DFT results

Compound & Space group & Method & Density of states within about 0.2 eV of the Fermi level [states/eV per atom] \\
\hline
Ta$_{2}$TiW$_{3}$ & P2/m & r2SCAN+SOC & 0.903 \\